We ran HSE06 on ScBN2 in R3m (on the lattice of InBN2) and found that its calculated band gap is 3.51 eV.
When MoHfN2 in P-6m2, hexagonal (P = 10 GPa) is calculated with r2SCAN, the calculated band gap is 0.00 eV.
We ran PBE+SOC on GaGe in P63/mmc, hexagonal and found that its calculated band gap is 0.00 eV.
Measurements on HfO2 (monoclinic, P21/c) at ambient pressure find a band gap of 5.8 eV. When hafnia in Pbcn, orthorhombic (P = 6 GPa) is calculated with GLLB-SC, the calculated band gap is 8.01 eV.
We ran PBE on Sr2TiRuO6 in I4/m (-3% biaxial strain in the (110) plane, other dimensions held) and found that its calculated band gap is 0.00 eV.
We ran r2SCAN on Ga3Pd7 in C2/m, monoclinic (-1% biaxial strain parallel to (001)) and found that its calculated band gap is 0.00 eV.
In experiments on SiC (2H, P63mc) at ambient pressure, the band gap is 3.3 eV (indirect). When 2H-silicon carbide in P63mc, hexagonal (P = 5 GPa) is calculated with HSE06, the calculated band gap is 3.24 eV.
Experimentally, ZnSe (F-43m) has a band gap of 2.6 eV (0 K). When zinc blende ZnSe is calculated with B3LYP, the calculated band gap is 2.39 eV.